Calculated properties

a tetragonal TaNb2Si2(100) slab in P4/mbm, No. 127 (d_slab = 6.7 Å) was studied in optB88-vdW, where its D(E) averaged from about 0.2 eV below to about 0.2 eV above EF equals 1.006 states/eV per atom.
a trigonal Rh7Ni2(10-10) slab in P-31m, No. 162 (d_slab = 7.9 Å) was studied in r2SCAN+rVV10, where its D(E) averaged from about 0.2 eV below to about 0.2 eV above EF equals 1.379 states/eV per atom, its spin polarization near the Fermi level equals 0.27 % and its highest spin magnetic moment among all atomic sites equals 1.049 μB.
A (001)-oriented slab of Ir2O2F3 (slab thickness of about 11 Å, surface indexed in the ordered cell) was studied in PBEsol (remark: doubtful: the cells may be in different spin or electronic states, so their differences needn't come from the stated change), where its D(E) averaged from about 0.2 eV below to about 0.2 eV above EF equals 0.663 states/eV per atom.
Within HSE12s, an orthorhombic Pd6CuAl2(100) slab in Fmmm, No. 69 (d_slab = 6.0 Å) (remark: doubtful) is found to have a D(E) averaged from about 0.2 eV below to about 0.2 eV above EF of 0.266 states/eV per atom.
Within PBEsol, a cubic Fe2Rh6B(111) slab in Fm-3m, No. 225 (d_slab = 8.9 Å) is found to have a D(E) averaged from about 0.2 eV below to about 0.2 eV above EF of 0.800 states/eV per atom, a spin polarization near the Fermi level of 10.13 % and a highest spin magnetic moment among all atomic sites of 3.314 μB.
orthorhombic V3Ru in Cmcm, No. 63 was studied in LDA, where its D(E) averaged from about 0.2 eV below to about 0.2 eV above EF equals 0.576 states/eV per atom.
Within PBEsol, a trigonal IrCo4Pt(10-10) slab in P-3m1, No. 164 (d_slab = 9.0 Å) is found to have a D(E) averaged from about 0.2 eV below to about 0.2 eV above EF of 1.186 states/eV per atom, a spin polarization near the Fermi level of -48.99 % and a highest spin magnetic moment among all atomic sites of 1.986 μB.
Within vdW-DF-cx, a trigonal Ti3IrCo2(10-10) slab in P-3m1, No. 164 (d_slab = 3.7 Å) is found to have a D(E) averaged from about 0.2 eV below to about 0.2 eV above EF of 0.838 states/eV per atom and a highest spin magnetic moment among all atomic sites of 0.003 μB.